Formula & Space group & System & Method & Remark & Result \\
\hline
24R-SiC & - & substitutional arsenic on the carbon site (site 3 of 8), 12.5% As substitution & DFT-r2SCAN & doubtful & total spin moment m$_s$ of the cell 0.160 μ_B; largest single-site spin moment (m$_{max}$) 0.023 μ_B \\
Ba1 P1 S3 & P2$_1$/c & substitutional germanium on the phosphorus site, 12.5% Ge substitution & DFT-PBEsol & doubtful & total spin moment m$_s$ of the cell 1 μ_B \\
NaBiTi2O6 & R3 & neutral Ti vacancy (6-fold site), 30-atom cell & DFT-PBEsol & - & total spin moment m$_s$ of the cell 2 μ_B; largest single-site spin moment (m$_{max}$) 0.676 μ_B \\
WMoO6 & Pm & neutral O vacancy (site 6 of 6), 32-atom cell & rVV10 & doubtful & total spin moment m$_s$ of the cell 0.222 μ_B; largest single-site spin moment (m$_{max}$) 0.019 μ_B \\
Ge1 N4 Si2 & Pm & neutral vacant germanium site (site 2 of 2), 42-atom supercell & DFT-r2SCAN & - & total spin moment m$_s$ of the cell 4 μ_B; largest single-site spin moment (m$_{max}$) 0.659 μ_B \\
Ge2 Si1 & F222 & substitutional manganese on the silicon site, -1% biaxial strain in the (110) plane (cubic {100}), 1 in 10 substituted & DFT (LDA) & - & total spin moment m$_s$ of the cell 3 μ_B; largest single-site spin moment (m$_{max}$) 3.136 μ_B \\
t-ZrO$_2$ & - & substitutional tantalum on the zirconium site, 12.5% Ta substitution & DFT-PBE & - & total spin moment m$_s$ of the cell 0.911 μ_B; largest single-site spin moment (m$_{max}$) 0.568 μ_B \\
perovskite BaSnO$_3$ & - & substitutional vanadium on the tin site, 25% V substitution & SCAN & - & total spin moment m$_s$ of the cell 1 μ_B; largest single-site spin moment (m$_{max}$) 1.033 μ_B \\